Computed values

| Compound | Case | Method | Remark | Harmonic vibrational frequency of the guest's highest mode with the glass atoms frozen [cm^-1] | ω_harm of the guest (2nd highest mode, fixed host) [cm^-1] | Rigid-host harmonic frequency ω of guest mode 3 (in descending order of frequency) [cm^-1] |
|---|---|---|---|---|---|---|
| amorphous-phase SiO2 | one Ne atom, at one cell's lowest site, centred 2.95 Å from the nearest atom of the undisturbed glass, closest contact Ne to O 2.97 Å, at rest | r2SCAN+rVV10 | a learned potential made the glass | 80 | 50 | 40 |